Calculated properties

Q: What does transition-state theory on rev-vdW-DF2//r2SCAN+rVV10 give for the reaction [C3H7O]* + HfCp(NMe2)3 → NMe2* + [C3H7O]Hf(C5H5)(NMe2)2 (HfCp(NMe2)3 = (cyclopentadienyl)tris(dimethylamido)hafnium) at a full inhibitor layer of isopropanol (bound by iPrOH → C3H7O* + ½ H2; 4.0 per nm²), less one molecule per cell, on bare W(110) (1.48 nm² cell, gas at 10 Pa) (remark: not checked against measurements; from a constrained structure, not a true saddle; the top may be a constrained point on the way into the layer; with estimated vibrations)?
A: The log10 of the rate constant of the reaction from the adsorbed state in s⁻¹ (250 °C) is -1.1.

Task: estimate the ωB97M-V/SMD//B3LYP-D4 result for the aqueous oxidation of the Ge-H bond of Ge(SiH3)F2-H (a cluster model of SiGe) by HO2⁻ (3 further explicit waters, etchant at 1 mol/L, multistep oxidation) (remark: this method missed its lab check; probably too high, as this functional overestimates saddles with a long O-O bond).
Answer: Gibbs energy of the second transition state relative to the separated reactants (H-O forms, Ge-H breaks and O-O breaks, 25 °C) 83.0 kJ/mol

Q: What does LDA on r2SCAN geometries give for glide on (11-22) with slip vector 1/3[-1-123] in hexagonal Y (space group P63/mmc) (remark: not checked against measurements)?
A: The unstable stacking fault energy (also relaxed sideways) is 534 mJ/m².

Task: estimate the DFT (r2SCAN) result for Ta at the Σ5 (210)[001] symmetric tilt grain boundary in fcc Rh (substituting for Rh, 1.24 solute atoms per nm²).
Answer: shortest Ta-Rh distance 2.60 Å, Bader charge of the Ta solute 1.62 e and expansion normal to the boundary, relative to the clean one 0.02 Å